Calculated properties

| Formula | Space group | Case | Theory | Remark | Isotropic part of the ⁷⁵As hyperfine interaction [MHz] | ⁷⁵As anisotropic hyperfine constant b (A∥ = a + 2b) [MHz] |
|---|---|---|---|---|---|---|
| Si | - | pair made of Se on a lattice site and As on a lattice site, charge 0, spin 1/2, about C3v symmetry, nucleus: As with 3 Si at 2.38 Å, part of the defect, 4.05 Å from the atom with the most spin | PBEsol on HSE06 geometries | probably depends on the cell's size; rough, as it's sensitive to the k-mesh; the isotropic part lacks core polarization; in a test radical the isotropic part was over 25% off the all-electron value | 78.8 | 0.35 |
| zinc-blende GaAs | F-43m | interstitial Pt, charge +1, spin 1/2, about C1 symmetry, nucleus: As with 4 Ga at 2.45 to 2.46 Å, 3.77 Å from the atom with the most spin | PBEsol on HSE06 geometries | the isotropic part lacks core polarization; in a test radical the isotropic part was over 25% off the all-electron value | 19.2 | 6.29 |